α-cristobalite SiO₂(101) slab bearing 4.9 single silanols (≡Si-OH) per square nanometer of surface, band of the Si-O stretch of OH bonded to Hf and Si (mixed with the torsion of OH bonded to Si; 2 modes per cell) at the reacting site before the step Hf-O-H* + SiH3(NiPr2) → Hf-O-SiH3* + HNiPr2 (earlier: HfCl4 binds at O-H and loses Cl as HCl, then H2O replaces the grafted group's Cl with OH, releasing HCl (three times)), supercell cross-section 1.6 nm²
functional: rev-vdW-DF2
remark: such values missed their lab check in r2SCAN+rVV10
mean harmonic wavenumber weighted by IR intensity: 821 1/cm